Calculated properties

According to r2SCAN meta-GGA, V4MnRu in Cmmm has a formation energy of -0.26 eV per atom. According to r²SCAN+rVV10, ZrGeTeSe3 in Cmc21 has a formation energy of -0.80 eV per atom. According to r²SCAN+rVV10, Cs2PBr5 in I4mm has a formation energy of -1.22 eV per atom. According to r²SCAN+rVV10, Rb2Li2ThTe4 in C2/m has a formation energy of -1.39 eV per atom. According to r2SCAN meta-GGA, barium platinum tin germanide (Ba2Pt4SnGe3) in P-4m2 has a formation energy of -0.80 eV per atom. At the r2SCAN meta-GGA level, Sc12Ni6Ag in Im-3 shows a formation energy of -0.31 eV per atom. According to r2SCAN meta-GGA, vanadium manganese silicide (V4Mn5Si) in P4/mmm has a formation energy of -0.25 eV per atom. At the r²SCAN+rVV10 level, Y2Bi in Pnma shows a formation energy of -0.74 eV per atom. At the r2SCAN meta-GGA level, MgPt2Au intermetallic in I4/mmm shows a formation energy of -0.50 eV per atom. According to r2SCAN meta-GGA, PdAu3Zn4 intermetallic in Pmma has a formation energy of -0.32 eV per atom. At the r2SCAN meta-GGA level, Hf3Zr3NiSb2 in P-62m shows a formation energy of -0.65 eV per atom. According to r2SCAN meta-GGA, titanium chromium germanide (Ti4CrGe3) in I4/mcm has a formation energy of -0.63 eV per atom. According to r²SCAN+U, magnesium cobalt oxide (MgCo4O8) in R3m has a formation energy of -1.30 eV per atom. At the r2SCAN meta-GGA level, Y3NiIn2Ga3 in P-62m shows a formation energy of -0.60 eV per atom. According to r2SCAN meta-GGA, Mn3FeAs2 in Ibam has a formation energy of -0.34 eV per atom. According to r2SCAN meta-GGA, rubidium rhodium uranium sulfide (Rb2Rh2US6) in C2/m has a formation energy of -1.21 eV per atom. According to r2SCAN meta-GGA, lanthanum silver oxide (LaAgO3) in R-3c has a formation energy of -1.87 eV per atom. At the r2SCAN meta-GGA level, Zn2PCl in I-42d shows a formation energy of -0.68 eV per atom. At the r2SCAN meta-GGA level, FePS in Pmn21 shows a formation energy of -0.48 eV per atom. At the r²SCAN+U level, lithium titanium fluoride (LiTiF4) in Cmmm shows a formation energy of -3.53 eV per atom. At the r2SCAN meta-GGA level, La2Pd4As3P in P-4m2 shows a formation energy of -1.03 eV per atom. According to r2SCAN meta-GGA, BaAg4Al4 intermetallic in P42/nmc has a formation energy of -0.17 eV per atom. According to r2SCAN meta-GGA, NbIr2Pt intermetallic in P4/mmm has a formation energy of -0.63 eV per atom. At the r²SCAN+U level, Sr2YCu2CoO7 in Fmmm shows a formation energy of -2.23 eV per atom. At the r2SCAN meta-GGA level, PdAgZn2 intermetallic in P4/mmm shows a formation energy of -0.30 eV per atom. According to r2SCAN meta-GGA, Mn3Pt12Au in P4/mmm has a formation energy of -0.38 eV per atom. According to r2SCAN meta-GGA, Sr2Ag4ZnIn3 intermetallic in P-4m2 has a formation energy of -0.28 eV per atom. At the r2SCAN meta-GGA level, ZnSc2(SeO3)4 in Pc shows a formation energy of -1.74 eV per atom. At the r2SCAN meta-GGA level, Sc5Mg2Pt2In intermetallic in P4/mbm shows a formation energy of -0.68 eV per atom. According to r²SCAN+U, Mn6OF11 in Cm has a formation energy of -2.83 eV per atom. At the r2SCAN meta-GGA level, barium magnesium platinum germanide (BaMg2PtGe) in I4mm shows a formation energy of -0.69 eV per atom. At the r2SCAN meta-GGA level, scandium platinum silicide (Sc2Pt3Si5) in Cmc21 shows a formation energy of -0.86 eV per atom.